CaSbO2I in Cmcm was studied in r2SCAN+rVV10, where its net magnetization equals 0.0 μB per atom.
Ti3Ni4As4 in Pm was studied in r2SCAN+DMFT at 600 K with a fixed double counting, paramagnetic, where its Eg (DMFT, paramagnetic) equals 0.0 eV, its DMFT mass renormalization equals 1.22, its largest unscreened (instantaneous) local moment along one axis within DMFT equals 1.58 μ_B and its DMFT long-time local moment along one axis in the paramagnetic state, maximum over sites equals 0.09 μ_B.
Y3Ni2Si2 in Pbcm (no spin) was studied in DFT (r2SCAN), where its ΔEf equals -0.7 eV per atom.
Within DFT (r2SCAN), Fe15Pt in Pm-3m is found to have a shear modulus G of 67 GPa and a tensile modulus of 178 GPa.